First-principles data

formula, symmetry, case, method, remark, result
C12H6N2O2S2, P2_1/c, -, r²SCAN0, -, theoretical E_g 2.41 eV
Mg3TaAu4, P4/mmm, -, LDA, -, density of electronic states g(E) within roughly 0.2 eV on either side of the Fermi level 0.374 states/eV per atom
Ti3VMo4Pd4, Pmm2, -, HSE06, -, theoretical E_g 0.00 eV
CsCrSO6, P312, "spiral order, spins rotating in 120° steps", LDA, -, max. atomic spin moment m_s 0.835 μB; total energy with respect to the solution started from parallel spins -7.735 meV per Cr atom
In4TeSeS2, P1, "Cm-type order, 60% pairs of dissimilar atoms", HSE06+D3, -, relative energy vs. the Cm ordering with 50% heteroatomic pairs -1.613 meV per atom
C3H2F6O4S2, P2_1, at 4 GPa, HSE06+D3, -, longest S bond length in the first coordination shell 1.418 Å; relative change in volume ΔV/V_0 -18.24 %
Sr5Mn5O13, P4/m, -, v2-sregTM, not the ground state, net magnetic moment μ 0.82 Bohr magnetons per atom
PtPd2Cu6, C2/m, -, MACE-MPA-0 (machine-learned potential), -, formation enthalpy -0.12 eV/atom